formula  symmetry  theory  remark  excess enthalpy over a mechanical mixture of C2/m NiCu₅ and C2/m CoCu₅ [meV atom⁻¹]
monoclinic CoNiCu₁₀ intermetallic  C2/m  optB88-vdW  doubtful: it includes the strain energy of another functional's geometry  -0.077